DFT results

Crystal & System & Method & Kinetic energy of the departing fragment along the normal (at 97.3 fs) [eV] & Kinetic energy of the departing fragment along the normal (at 119.8 fs) [eV] & Kinetic energy of the departing fragment along the normal (at 143.8 fs) [eV] & Kinetic energy of the departing fragment along the normal (at 172.3 fs) [eV] & Kinetic energy of the departing fragment along the normal (at 202.3 fs) [eV] & Kinetic energy of the departing fragment along the normal (at 239.8 fs) [eV] \\
\hline
monoclinic HfO2(-111), bare before 3.1 nm⁻² of HF was added & recoil ejection of HfF from the surface, kick along the outward normal to the group HfF as a whole, which has 5 Hf-O bonds to the surface and whose Hf lies 2.23 Å below the highest atom, 1.31 nm² cell at 0 K, one trajectory after a recoil of 25.49 eV, the departing fragment being the kicked atoms with any ligands that hung on them, less any that have broken away & r2SCAN molecular dynamics & 5.81 & 4.72 & 3.81 & 2.87 & 2.64 & 1.55 \\